Task: estimate the revPBE result for PbSiGe2 (Cm).
Answer: theoretical electronic band gap 0.00 eV

Q: What does rev-vdW-DF2 give for Ta5VN6 (P-6) (-0.5% uniaxial strain along [1-100])?
A: The theoretical electronic band gap is 0.00 eV.